Calculated properties

RuO on B-precovered Ru(0001) (23.6 B/nm²), A = 1.02 nm² by rev-vdW-DF2 (remark: the surface itself rearranges; the layer has a lower arrangement that the search missed; the search may have missed a lower arrangement of the layer) -> nearest-neighbour Ru_ads–B_surf distance 2.01 Å, d_min(Ru_ads-Ru_surf) 2.83 Å, nearest-neighbour O_ads–B_surf distance 1.27 Å, r(Ru–O) within the adsorbate 2.12 Å